Computed values

Formula & Symmetry & Method & Result \\
\hline
monoclinic RbMgNiCl$_{6}$ & C2 & r2SCAN+U+rVV10 & Rb 4p PDOS per atom integrated over occupied states 6.0; centre of gravity of the occupied Rb 4p states with respect to the top of the valence band -8.66 eV; Ni 3d PDOS per atom integrated over occupied states 8.2; centre of gravity of the occupied Ni 3d states with respect to the top of the valence band -3.27 eV; Cl 3p PDOS per atom integrated over occupied states 5.6; centre of gravity of the occupied Cl 3p states with respect to the top of the valence band -1.60 eV \\
tetragonal Mg$_{3}$Ni$_{4}$Ga & I4/mmm & r2SCAN & formation energy -0.20 eV per atom \\
orthorhombic Cd$_{4}$Te$_{3}$S & Pmm2 & r2SCAN+rVV10 & electron effective mass along the a axis 0.11 m_e; effective mass of electrons along the crystallographic c axis 0.11 m_e; electron effective mass along b 0.11 m_e \\
Cs2NaBP2 & C2/m & HSE06 & theoretical E$_{g}$^dir 2.63 eV; theoretical E$_{g}$^SOC 2.43 eV \\